Computed values

We ran r²SCAN+SOC on TaSiSe2 [P63/mmc] and found that its formation energy per atom is -0.3 eV per atom.
We ran RPA@r²SCAN on YTiVIr2 [I-4m2, #119] and found that its formation energy per atom is -0.7 eV per atom.
When Hf3Zr2TiPd6 [Cmm2, #35] is calculated with PET-MAD-S 1.6 (machine-learned potential), the formation energy per atom is -0.6 eV per atom.
We ran MS0 on CdRhCl6 [R-3, #148] and found that its formation energy per atom is -0.7 eV per atom.
When ZrIr8 [I4/mmm, #139] is calculated with r2SCAN, the formation energy per atom is -0.3 eV per atom.
We ran LDA on Ti4C2PSe [P-6m2, #187] (remark: doubtful: it includes the strain energy of another functional's geometry) and found that its formation energy per atom is -1.2 eV per atom.
We ran WC on scandium bismuthide (ScBi) [Pm-3m, #221] and found that its formation energy per atom is -0.5 eV per atom.
When Hf2Co3Ge [P63/mmc, #194] is calculated with HSE06 (remark: doubtful: it includes the strain energy of another functional's geometry), the formation energy per atom is -0.2 eV per atom.
When ordered AlAs0.8Sb0.2 [Imm2, #44] is calculated with PBEsol, the formation energy per atom is -0.4 eV per atom.
We ran OFR2 on MgGeSbAs [P1, #1] (remark: doubtful: it includes the strain energy of another functional's geometry) and found that its formation energy per atom is -0.1 eV per atom.
When W2MoS2Se4 [P3m1, #156] is calculated with r2SCAN (remark: doubtful: it includes the strain energy of another functional's geometry), the formation energy per atom is -0.7 eV per atom.
We ran BEEF-vdW on Ag5Cu4 [I4/mmm, #139] (remark: doubtful: it includes the strain energy of another functional's geometry) and found that its formation energy per atom is 0.1 eV per atom.
We ran MACE-MPA-0 (machine-learned potential) on MgPtGa [I4mm] and found that its formation energy per atom is -0.6 eV per atom.
When SnGeSeTe [R3m] is calculated with r²SCAN+rVV10, the formation energy per atom is -0.2 eV per atom.
When Zr2TiSe3Te3 [P3m1, #156] is calculated with HSE06 (remark: doubtful: it includes the strain energy of another functional's geometry), the formation energy per atom is -1.2 eV per atom.
We ran SCAN+rVV10 on cubic double perovskite lead scandium niobate and found that its formation energy per atom is -2.6 eV per atom.